Computed values

[hybrid DFT (HSE06)] R-Nb2O5 [C2/m]: lattice constant a = 12.82 Å, lattice constant b = 3.814 Å, lattice constant c = 3.980 Å, density = 4.535 g/cm³, mean distance to the nearest neighbour = 1.841 Å, β of the conventional cell = 90.62 ° [measured: Nb2O5 (phase not stated): density = 4.47 g/cm³]